Computed values

compound  system  method  remark  equilibrium charge state with E_F = E_VBM of GaN [e]  stable charge state at the CBM of GaN [e]
a Ga dangling bond (backed by three N) with Ge in place of the Ga near the interface of Si3N4 on the polar faces of GaN  0.6 Å into the GaN from interface 1, the Ga face, (0001), of GaN against Si3N4  TASK  one site in one model; shallow levels aren't counted  2  0.00
an N vacancy with added 2 H near the interface of Al2O3 on GaN(0001)  1.5 Å into the GaN from interface 1, the Ga face, (0001), of GaN against Al2O3  TASK  one site in one model; shallow levels aren't counted; the passivant doesn't stay bonded at the defect; the defect moves or rebonds away from this site; includes a wider rearrangement of the stack; its depth differs with its charge  5  -1
V_O–H pair near the SiO₂/GaN heterointerface on the polar faces  amorphous SiO₂ on GaN(0001) (Ga face), interface no. 1, 5.8 Å from the interface into the SiO₂  HSE06  one site in one model; shallow levels aren't counted; the passivant doesn't stay bonded at the defect; the defect moves or rebonds away from this site  3  -1
Ga vacancy near the pseudomorphic Al₀.₂₅Ga₀.₇₅N/GaN(0001) interface  3.5 Å into Al₀.₂₅Ga₀.₇₅N from interface 2, N-face GaN (000-1) / Al₀.₂₅Ga₀.₇₅N, 4-fold N coordination  HSE06  one site in one model; shallow levels aren't counted; the defect moves or rebonds away from this site; includes a wider rearrangement of the stack  4  -3
O vacancy with 2 N in place of 2 O beside it near the interface of Al2SiO5 on GaN(0001)  amorphous Al₂SiO₅ on GaN(0001) (Ga face), interface no. 1, 0.8 Å from the interface into the Al₂SiO₅  HSE06  one site in one model; shallow levels aren't counted; involves a charge at which two N have bonded as N2 or its anion; the defect moves or rebonds away from this site; includes a wider rearrangement of the stack; its depth differs with its charge  4  -2